DFT results

When Rb2K3AgBr6 [C2/m, monoclinic] is calculated with r²SCAN+rVV10, the mean Bader atomic volume of rubidium is 28.2 Å^3, the mean Bader atomic volume of potassium is 22.2 Å^3, the mean Bader atomic volume of silver is 23.0 Å^3 and the mean Bader atomic volume of bromine is 44.5 Å^3. When Rb3LaSb2Te6 [C2/m, monoclinic] is calculated with r²SCAN+rVV10, the mean Bader atomic volume of rubidium is 30.3 Å^3, the mean Bader atomic volume of lanthanum is 24.0 Å^3, the mean Bader atomic volume of antimony is 25.7 Å^3 and the mean Bader atomic volume of tellurium is 48.7 Å^3. We ran r²SCAN+U on LaCrSbO6 [Cc, monoclinic] and found that its mean Bader atomic volume of lanthanum is 19.3 Å^3, its mean Bader atomic volume of chromium is 6.8 Å^3, its mean Bader atomic volume of antimony is 9.0 Å^3 and its mean Bader atomic volume of oxygen is 14.2 Å^3. When Al2O3 [R3m, rhombohedral] is calculated with r²SCAN, the mean Bader atomic volume of aluminum is 3.3 Å^3 and the mean Bader atomic volume of oxygen is 12.8 Å^3. We ran r²SCAN on Ca2Pt4Sn3Sb [P-4m2, tetragonal] and found that its mean Bader atomic volume of calcium is 15.1 Å^3, its mean Bader atomic volume of platinum is 27.2 Å^3, its mean Bader atomic volume of tin is 21.0 Å^3 and its mean Bader atomic volume of antimony is 23.5 Å^3. When Mg2Ag8Zn [Imm2, orthorhombic] is calculated with r²SCAN, the mean Bader atomic volume of magnesium is 6.5 Å^3, the mean Bader atomic volume of silver is 20.9 Å^3 and the mean Bader atomic volume of zinc is 14.5 Å^3. When Y5ScPd6 [Immm] is calculated with r²SCAN, the mean Bader atomic volume of yttrium is 15.4 Å^3, the mean Bader atomic volume of scandium is 11.5 Å^3 and the mean Bader atomic volume of palladium is 26.9 Å^3. When Rh8Zn5B4 [Cmmm, orthorhombic] is calculated with r²SCAN, the mean Bader atomic volume of rhodium is 15.1 Å^3, the mean Bader atomic volume of zinc is 10.8 Å^3 and the mean Bader atomic volume of boron is 7.0 Å^3.